Task: estimate the transition-state theory on rev-vdW-DF2 with r2SCAN+rVV10's prefactor result for an individual silver atom adsorbed on Si(111) whose outermost atoms are each terminated by one fluorine atom (remark: the same calculation in r2SCAN+rVV10 missed its lab check on barriers; an idealized termination).
Answer: rate per path of hopping in the easiest direction (25 °C) 2.9e+10 s⁻¹ and rate per path of hopping in the easiest direction (100 °C) 6.3e+10 s⁻¹

Q: What does optB88-vdW//rev-vdW-DF2 give for SiHCl2 adsorbed on the Si-terminated TaSi2(10-12) surface pre-covered by 17.7 Ta nm⁻² (1.53 nm² cell) (remark: the same calculation in rev-vdW-DF2 missed its lab check on clean surfaces; an adsorbed state may be short-lived; the layer has a lower arrangement that the search missed)?
A: The formation energy (against HCl(g), SiH4(g) and H2(g)) is -4.07 eV.

Task: estimate the binary-encounter-Bethe (BEB) theory on G0W0 levels//ωB97X-D3(BJ) result for gaseous Ge(vinyl)4 (name: tetravinylgermane) (remark: not checked against measurements).
Answer: total electron-impact ionization cross section at 70 eV 24.9 Å², total electron-impact ionization cross section at 100 eV 23.8 Å², total electron-impact ionization cross section at 200 eV 18.4 Å², total electron-impact ionization cross section at 500 eV 10.6 Å² and total electron-impact ionization cross section at 1000 eV 6.37 Å²

Task: estimate the rev-vdW-DF2 result for an antiparallel bilayer of CdI2-type ZnI2 in AbC CbA stacking (sites lettered from the bottom, anions in capitals) (remark: not checked against measurements; sensitive to the choice of valence shells).
Answer: energy relative to AbC AcB stacking 71.90 meV per unit cell and interlayer spacing between the facing atomic planes 4.165 Å